{"compound": "first intermediate in the aqueous cleavage of the Zr-N bond of Zr(OH)3-NHZr(OH)3 (a cluster model of the oxidised surface of a nitride of Zr) by HF2⁻", "system": "3 further explicit waters, etchant at 1 mol/L, a path on which the metal first binds the new group; at this point: with the bond whole and a new group other than water on the metal", "method": "B3LYP-D4/C-PCM", "Zr–N_LG distance (LG: leaving group) [Å]": 2.261, "new Zr–F bond length [Å]": 2.022, "entering group–reaction centre–leaving group bond angle [deg]": 157}